| Crystal | Symmetry | Method | Result |
|---|---|---|---|
| BaOs2F12 | P-1 | r2SCAN+rVV10 | shortest Os–F distance 1.84 Å; shortest Ba–F distance 2.76 Å |
| Ba2 Mn1 Nb1 O6 | I4/mmm | r2SCAN+U | shortest Mn–O distance 1.95 Å; shortest Nb–O distance 1.97 Å; shortest Ba–O distance 2.81 Å |
| Ir1 Ni1 Pt1 Ru1 | P4mm | r²SCAN | shortest Ni–Ir distance 2.61 Å; shortest Ru–Ir distance 2.63 Å; shortest Ni–Pt distance 2.65 Å |
| Au1 Fr2 I5 | I4mm | r2SCAN+rVV10 | shortest Au–I distance 2.69 Å; shortest Fr–I distance 3.97 Å |
| C₁₂H₈N₂O₅ | C2/c | r2SCAN+rVV10 | shortest C–H distance 1.08 Å; shortest O–N distance 1.23 Å; shortest C–O distance 1.37 Å; first-neighbor distance r(C–C) 1.38 Å |
| Ag2 Sn2 Sr1 | I4/mmm | r²SCAN | shortest Ag–Sn distance 2.79 Å; shortest Sr–Sn distance 3.61 Å |
| ordered CaMg₀.₅Zn₁.₅In₂ | P4̄m2 | r²SCAN | shortest Zn–In distance 2.60 Å; shortest Mg–In distance 2.82 Å; shortest Ca–Zn distance 3.31 Å |
| Pt1 Ta2 Te7 | C2/m | r2SCAN+rVV10 | shortest Ta–Te distance 2.68 Å; shortest Pt–Te distance 2.69 Å |